Calculated properties

According to r2SCAN meta-GGA, the (1 0 0) surface plane of ZnBe2Se3 [Imm2] has a surface energy of 0.51 J/m2.

At the r2SCAN+rVV10 level, the (1 1 0) surface plane of LaInTe [P4/nmm] shows a surface energy of 0.63 J/m2.

According to r2SCAN meta-GGA, the (100) surface of RbSnBi [C2221] has a surface energy of 0.18 J/m2.

According to r2SCAN meta-GGA, the (103) surface of MnNi4Be3 [P4/mmm] has a surface energy of 2.52 J/m2.

According to r2SCAN meta-GGA, the (102) surface of Ra2Pb [Pnma] has a surface energy of 0.45 J/m2.

According to r2SCAN meta-GGA, the (10-12) surface plane of TiSn [P6_3/mmc] has a surface energy of 1.17 J/m2.

At the r2SCAN+rVV10 level, the (01-12) surface plane of NaLiSn2Br3Cl3 [R3] (alternative termination) shows a surface energy of 0.27 J/m2.

At the r2SCAN meta-GGA level, the (0001) surface of Cu(CO)(BF4) [R3m] shows a surface energy of 0.04 J/m2.

According to r2SCAN meta-GGA, the (1 0 0) surface plane of Pt5Si3 [C2/m] has a surface energy of 1.33 J/m2.

According to r2SCAN meta-GGA, the (1 0 2) surface plane of PtSnO4 [P2/m] (remark: may be polar) has a surface energy of 1.56 J/m2.

At the r2SCAN meta-GGA level, the (1 1 1) surface plane of Zn4As2Br3 [Pa-3] shows a surface energy of 0.36 J/m2.

According to r2SCAN+rVV10, the (2 1 1) surface plane of Be2ClF7 [Ama2] has a surface energy of 0.44 J/m2.

At the r2SCAN+U level, the (1 1 0) surface plane of Cu2Ta4O11 [C2/c] shows a surface energy of 1.20 J/m2.

According to r2SCAN meta-GGA, the (1 3 1) surface plane of Co5Pt [Cmmm] has a surface energy of 2.13 J/m2.

At the r2SCAN meta-GGA level, the (01-11) surface plane of CsTlBa2V2O8 [P3] (remark: perhaps lowered by a distortion) shows a surface energy of 0.44 J/m2.

According to r2SCAN meta-GGA, the (0 0 1) surface plane of CdAs [Pbca] has a surface energy of 0.48 J/m2.

According to r2SCAN meta-GGA, the (1 1 1) surface plane of VWC [P2_12_12] has a surface energy of 3.04 J/m2.

At the r2SCAN+U level, the (01-12) surface plane of 3R-LaCuO2 shows a surface energy of 0.60 J/m2.

At the r2SCAN meta-GGA level, the (01-12) surface plane of RbPbF3 [R3c] shows a surface energy of 0.14 J/m2.

At the r2SCAN meta-GGA level, the (001) surface of LiSrO [P4/nmm] shows a surface energy of 0.53 J/m2.

At the r2SCAN meta-GGA level, the (10-11) surface of Al2Sn3F12 [R3c] (remark: perhaps lowered by a distortion) shows a surface energy of 0.24 J/m2.

At the r2SCAN meta-GGA level, the (3 3 1) surface plane of TiFeSb [F-43m] shows a surface energy of 1.61 J/m2.

According to r2SCAN+rVV10, the (110) surface of CuBe2AlTe4 [I-4] (remark: may be polar) has a surface energy of 0.61 J/m2.

At the r2SCAN meta-GGA level, the (100) surface of Y2Au6Cd [Immm] shows a surface energy of 1.07 J/m2.

According to r2SCAN+rVV10, the (1 0 1) surface plane of CdIn2SnP4 [I-4] has a surface energy of 0.93 J/m2.

At the DFT (PBEsol) level, the (2 1 1) surface plane of Al3Si [Pm-3m] shows a surface energy of 0.92 J/m2.

At the r2SCAN meta-GGA level, the (0 1 0) surface plane of Zr3CuO [Cmcm] shows a surface energy of 1.61 J/m2.

According to r2SCAN meta-GGA, the (4 1 1) surface plane of Sc4Ru3Al [Im-3m] has a surface energy of 1.81 J/m2.

According to r2SCAN+rVV10, the (0 0 1) surface plane of Cd4SbP3 [Pc] has a surface energy of 0.68 J/m2.

According to r2SCAN meta-GGA, the (11-21) surface of RuS [P63/mmc] has a surface energy of 0.45 J/m2.

According to r2SCAN+rVV10, the (1 1 0) surface plane of Ag2HgSiSe3S [Cm] has a surface energy of 0.41 J/m2.

At the r2SCAN meta-GGA level, the (010) surface of BaPbSi2O6 [Cmcm] shows a surface energy of 0.66 J/m2.